{"formula": "Cu₃Fe₂Ta", "sg": "P6/mmm, hexagonal", "xc": "DFT (PBEsol)", "enthalpy of formation [eV atom⁻¹]": 0.25}
{"formula": "In₄CuSbF₂₀", "sg": "P1̄, triclinic", "xc": "HSE06+D3", "remark": "the magnetic order is undecided", "largest local moment [Bohr magnetons]": 1.28, "spontaneous magnetization [T]": 0.00, "energy by which FM order is favored over the best competing order [meV per magnetic atom]": -134}
{"formula": "Ta₇ThLa₇SiO₃₂", "sg": "P1, triclinic", "xc": "DFT (PBEsol)", "elastic shear modulus [GPa]": 65, "Young modulus [GPa]": 169}
{"formula": "CoTc₃ (101̄0)", "sg": "P6₃/mmc, hexagonal", "xc": "RPBE", "remark": "on (10−10), next to Co and Tc", "RPBE activation energy for N₂ dissociation from the gas phase [eV]": 0.40, "RPBE activation energy for N₂* dissociation [eV]": 1.01, "N₂ dissociation TS energy (RPBE) [eV]": 0.40, "final-state energy EFS for N₂ dissociation (adjacent fragments, RPBE) [eV]": -1.24}
{"formula": "Cs2SiSb2", "sg": "C2/c", "xc": "r2SCAN+rVV10", "enthalpy of formation [eV atom⁻¹]": -0.46}
{"formula": "Fe₃Sb₂O₁₀", "sg": "P4₂/mnm, tetragonal", "xc": "r2SCAN+U", "cell volume per atom [A^3/atom]": 10.9}
{"formula": "MgAl2TeSeS2", "sg": "R3m", "case": "Be on Al's site", "xc": "the study of a defect (r2SCAN+rVV10, against HSE06's band edges, with one trapped carrier's self-interaction removed)", "E_f(defect) at EF = (EV + EC)/2 for the most favorable chemical potentials [eV]": 0.53}
{"formula": "Pt3Si7", "sg": "Im-3m", "xc": "DFT (r2SCAN)", "theoretical density [g/cm3]": 8.19, "formation energy ΔEcp relative to the most competing phases [meV per atom]": 298, "E_coh per atom [eV atom⁻¹]": 5.09, "density of states at the Fermi level [per eV per atom]": 0.23}